First-principles data

crystal; system; theory; remark; formation energy (charge 0) [eV]
V_O in a-In-Zn-O (In:Zn = 1:5); mean over 8 sites with 4 Zn around the O site, Fermi level at the conduction band minimum, against ½O2; HSE06 hybrid DFT; "a learned potential made the glass; not checked against measurements; some of its traps are shallow in r2SCAN, and may ionise in a larger cell"; 3.55